Crystal  Symmetry  System  Functional  Remark  Result
α-aluminium oxide  R-3c  tellurium on the oxygen site (TeO), spin-polarized, total moment 0 μB at charge state +2 and 1 μB at charge state +1  HISS  such values missed their lab check  emission linewidth at 0 K for electron capture by the +2 charge state 0.78 eV; PL band width W(0 K) for hole capture by the +1 state 0.70 eV
interstitial Sb in amorphous TiB2  -  initially placed in the largest voids and relaxed, averaged over sites  RPBE on r2SCAN geometries  not checked against measurements; a learned potential made the glass; an estimate, as the glass settled further at some sites; the glass settled further at some sites  insertion energy relative to bulk Sb 1.72 eV
an adlayer of atomic Si on Al/Cu-terminated θ-CuAl2(101)  -  1.41 nm² cell  RPBE//rev-vdW-DF2  not checked against measurements  E_f per adsorbate at 0.7 nm⁻² (average, referenced to SiH4(g) and H2(g)) 0.11 eV; E_f per adsorbate at 4.3 nm⁻² (average, referenced to SiH4(g) and H2(g)) -0.18 eV
W at the coincidence interface of Mo(110) with two sheets of graphene  -  1 solute per 1.12 nm², 16:22 surface-cell coincidence, twist 6.2°, graphene strain -0.1% and -2.6%  rev-vdW-DF2  not checked against measurements; an idealized interface, with no sites tried inside the graphene  ΔE_seg for the most stable segregation site, bulk Mo substitutional reference (negative = attractive) -0.01 eV
dimerized Ge(100)-(2×1) with one terminal Ge-F bond per dimer atom  -  etch step (*Ge)GeF3 + H2O(g) → *GeH + GeF3(OH)(g) (H2O breaking the last Ge-Ge back bond; once the site has reacted with 2 F2), 1.28 nm² supercell  HSE06-D3(BJ)//r2SCAN+rVV10  its k-points omit Γ, so the gap may be too wide  calculated pre-reaction bandgap of the thin slab with surface states 1.82 eV; highest occupied level of the slab relative to the vacuum level before reaction -7.82 eV; LUMO level of the slab before the etch step (E_vac = 0) -5.99 eV
a-SiO2 (4.1 OH/nm²)  -  band of the antisymmetric C-H stretch of CH3 bonded to N (the higher in wavenumber of 2 such; one mode per cell) at the reacting site after the step (O)2Hf(NEtMe)2* + H2O → (O)2Hf(NEtMe)(OH)* + HNEtMe (earlier: Hf(NEtMe)4 binds at O-H and loses NEtMe as HNEtMe, then the grafted group loses NEtMe as HNEtMe to another O-H), 1.5 nm² supercell  rev-vdW-DF2  such values missed their lab check in r2SCAN+rVV10; one small patch, and a learned potential made the glass; the product may have lower forms  harmonic frequency 2998 cm-1
m-hafnium dioxide  -  pair made of nitrogen on the oxygen site and nitrogen on the oxygen site (NO–NO), O sites: CN = 3 to Hf, d_avg = 2.08 Å, and CN = 3 to Hf, d_avg = 2.08 Å, M = 0 μB (q = 0), 1 μB (q = -1), metastable at q = -1  HSE06 hybrid DFT  it has rearranged away from the named sites; one charge is never the lowest (negative U); the host also self-traps holes; such energies were too low in their lab check  Eem^vert (h⁺ capture, initial q = -1) 3.69 eV
AlN(10-10) slab with each top Al terminated by a single NH2 and each top N by a single H  -  Mo atom (bonded to 2 O and 2 Cl, and to 2 N of the surface) of intact adsorbed MoO2Cl2, adsorbed at a surface density of 1.08 × 10¹⁴ per cm²  r2SCAN ΔSCF on r2SCAN+rVV10 geometries  not checked against measurements; less sure for a transition metal in a compound  initial-state contribution to the Mo 3d5/2 core-level shift relative to Mo bonded to 2 O and 2 Cl in gas-phase MoO2Cl2 -1.80 eV
unmodified iridium (111)  -  ordered monolayer of the alkyne C8H6 (R-C≡CH → RCC* + ½ H2, R = phenyl), Γ = 3.93 molecules nm⁻², 2/cell  optB88-vdW on rev-vdW-DF2 geometries  not checked against measurements; noisy by about 0.05 eV  WF of the uncoated surface 5.77 eV
zinc-blende aluminum arsenide  -  pair made of an aluminum vacancy defect and an interstitial hydrogen atom (Vac_{Al}–H_{i}), trigonal C_3v center, charge q = 0  r2SCAN meta-GGA  the ground state's spin is unsure  H-As bond distance at the defect in the 64-site cell with one k-point 1.512 Å; total magnetic moment (spin contribution) 2 μ_B
amorphous indium gallium zinc oxide with an atomic ratio of In:Ga:Zn = 5:1:6  -  Zn atom (bonded to 4 O; 3.79 Å from the defect) at an O vacancy with one H 2.5 Å away (charge -1; as H on metal; the missing O was bonded to 3 In; the metals nearest to the vacant site are In at 1.9 Å, In at 2.2 Å, In at 2.4 Å, In at 2.5 Å and Ga at 3.6 Å)  LAK on r2SCAN geometries  such values missed their lab check; a learned potential made the glass; it may ionize in a larger cell; metals trap two of the electrons, and in HSE06 such forms are almost never as stable as charge +1; includes a lasting rearrangement of the glass  electric quadrupole interaction constant C_Q(⁶⁷Zn) -14.2 MHz
(0001)-oriented wurtzite-phase ZnO, surface-hydroxylated to 5.6 bridging OH groups/nm²  -  O atom (bonded to C, and to Zn of the surface; accepting an H bond from O; one of 2 alike) of intact adsorbed CO2, adsorbed at a surface density of 0.92 × 10¹⁴ per cm²  HSE06 ΔSCF on r2SCAN+rVV10 geometries  the slab has an unscreened polarization field; the slab's own field lowers the top's lines by roughly 0.2 eV against the substrate's; a bond of the surface opens  BE(O 1s) relative to E_vac of the surface prior to adsorption (single-line experimental calibration) 534.36 eV; O 1s core-level shift with respect to the substrate line 1.24 eV
amorphous gallium-zinc oxide (1:1 Ga:Zn)  -  Ga atom (bonded to 4 O; 2.58 Å from the defect) at interstitial H (charge +1; as a hydroxyl; nearest metals Zn at 2.3 Å, Ga at 2.6 Å, Ga at 2.6 Å, Zn at 2.6 Å and Zn at 2.7 Å)  HSE06 on r2SCAN geometries  such values missed their lab check; a learned potential made the glass  ⁷¹Ga C_Q -14.3 MHz
aqueous cleavage of the Si-Sb bond of Si(OH)3-SbH2 (a cluster model of antimony-doped silicon) by F⁻  -  1 M etchant, 3 more waters treated explicitly, associative channel  r2SCAN-D4/SMD//B3LYP-D4  this method missed its lab check  free energy of the pre-reaction complex with respect to the isolated reactants at 25 °C 9.5 kJ/mol; activation free energy from the separated reactants to the first transition state (Si–F bond formation) at 25 °C 34.4 kJ/mol; free energy of intermediate 1 (adduct) at 25 °C with respect to the separated reactants 13.5 kJ/mol; free energy of intermediate 2, with the bond cleaved and a new group on the centre, relative to the isolated reactants at 25 °C -23.5 kJ/mol; Gibbs free energy of TS3 (H transfer) relative to the separated reactants at 25 °C -8.1 kJ/mol; ΔG(separated reactants → product complex) at 25 °C -62.6 kJ/mol
wet-chemical oxidation of the Ge-Si bond in SiGe (GeH(SiH3)2-SiH3 cluster) by F⁻-containing aqueous H2O2  -  nonconcerted oxidation, 3 additional explicit H₂O, 1 M preformed etchant complex  ωB97M-V/SMD//B3LYP-D4  this method missed its lab check  reactant complex (RC) electronic energy relative to infinitely separated reactants -23.2 kJ/mol; electronic energy of transition state 1 (silicon–fluorine bond formation) referenced to the infinitely separated reactants -9.6 kJ/mol; electronic energy of the intact-bond intermediate relative to the reactant asymptote -13.2 kJ/mol; electronic energy of the second transition state relative to the separated reactants (Ge-O forms, Si-O forms, Ge-Si breaks, O-O breaks and H transfer) 47.0 kJ/mol; electronic energy of the post-reactive complex measured from the reactants at infinite separation -436.8 kJ/mol
protolytic elimination of HCl from MoO2Cl2 + PH3 to form MoO2(PH2)Cl in the gas phase  -  -  transition-state theory with Eckart tunneling on ωB97M-V//ωB97X-D3(BJ)  this method missed its lab check on rates  log₁₀ of the rate coefficient in cm³ molecule⁻¹ s⁻¹ at 100 °C in the high-pressure limit -30.8; log₁₀ of the rate coefficient in cm³ molecule⁻¹ s⁻¹ at 200 °C in the high-pressure limit -27.0; log₁₀ of the rate coefficient in cm³ molecule⁻¹ s⁻¹ at 300 °C in the high-pressure limit -24.5; log₁₀ of the rate coefficient in cm³ molecule⁻¹ s⁻¹ at 400 °C in the high-pressure limit -22.8
h-boron nitride  -  pair made of carbon on the nitrogen site and an interstitial hydrogen atom (C_{N}–H_{i}), at the measured lattice, charge -1, spin 1/2, about C3v symmetry, nucleus: B with 2 N at 1.45 Å and 1 C at 1.51 Å, 2.16 Å from the atom with the most spin, mean of 3 alike  DD-PBE0 on HSE06 geometries  this charge is never the stable one  ¹¹B Fermi contact term A_iso 5.14 MHz; A_dip(¹¹B) (A∥ = A_iso + 2A_dip) 5.11 MHz; ¹¹B quadrupolar coupling constant CQ 3.99 MHz; Voronoi spin population of the atom 0.070 electrons
zinc-blende indium(III) phosphide  -  pair made of oxygen on the phosphorus site and an indium vacancy defect (OP–VIn), charge -1, spin 1/2, about Cs symmetry, nucleus: P with 3 In at 2.51 to 2.53 Å, 3.98 Å from the atom with the most spin, mean of 2 alike  HSE06 hybrid DFT  -  Voronoi spin population of the atom 0.025 electrons; PAW-sphere s spin population of the atom 0.003 electrons; p-orbital spin population in the atom's PAW sphere 0.012 electrons
Al(CH3)Cl adspecies on the Al termination of Ni2Al3(10-11)  -  -  rev-vdW-DF2  -  ΔWF on adsorption, 1.21 nm² per adsorbate 0.24 eV; upper end of the adsorbate's harmonic vibrational spectrum 3014 cm-1
elementary step CH3CH* → CH3* + CH* over Si/Ti-terminated C54-TiSi2(131) with lattice axes ordered a < b < c  -  -  rev-vdW-DF2  this method missed its lab check  intrinsic activation energy of the surface step, from the adsorbed reactant 1.29 eV
amorphous indium-gallium oxide (3:1 In:Ga)  -  In atom (bonded to 5 O; 3.38 Å from the defect) at an O vacancy holding two H (charge 0; as two H on metals; the missing O was bonded to 4 In; nearest metals In at 2.2 Å, In at 2.2 Å, In at 2.2 Å, In at 2.4 Å and In at 3.7 Å)  LAK on r2SCAN geometries  such values missed their lab check, which had only other elements; a learned potential made the glass  ¹¹⁵In NMR quadrupolar coupling parameter C_Q 206 MHz
thermal ALD of NiAl on its own Al-terminated (100) facet with Ni(iPr2DAD)2 in the first half-cycle and Al(CH3)3 in the second  -  doses: 10 Pa for 2 s then 100 Pa for 10 s, with 5 s purges, iPr-dad: 1,4-diisopropyl-1,4-diazabutadiene  a mean-field microkinetic model on r2SCAN+rVV10//rev-vdW-DF2 (worse than guessing on published processes)  this model missed its lab check; the model has no sink for the precursor's carbon, so any that stays limits growth; the cycles deposit an excess of the co-reactant's metal, with solid C favoured; the co-reactant alone keeps depositing its own metal  net Al atom uptake per ALD cycle at 400 °C 56 atoms/nm²; net Ni atom uptake per ALD cycle at 400 °C 0.00 atoms/nm²
interstitial F in amorphous In-Ga-Zn oxide (In:Ga:Zn = 2:1:2)  -  mean over sites  HSE06 + transition-state theory with r2SCAN prefactors  a learned potential made the glass; not checked against measurements; a lower hop is often missed; one hop doesn't show how mobile it is  log10 of the F hopping rate in s⁻¹ over the lowest barrier, charge state -1, at 100 °C 2.6; log10 of the F hopping rate in s⁻¹ over the lowest barrier, charge state -1, at 250 °C 5.6; log10 of the F hopping rate in s⁻¹ over the lowest barrier, charge state -1, at 400 °C 7.3
reaction HI* → H* + I* on Ni/Si-terminated NiSi(111) precovered with 6.0 I per nm²  -  1.16 nm² surface supercell  r2SCAN+rVV10//rev-vdW-DF2  the same calculation in rev-vdW-DF2 missed its lab check on clean surfaces' barriers; the surface itself rearranges; the layer rearranges into a higher form than its reference, and a lower one may exist  Ea of the reverse step, with the products adsorbed apart as the reference 1.18 eV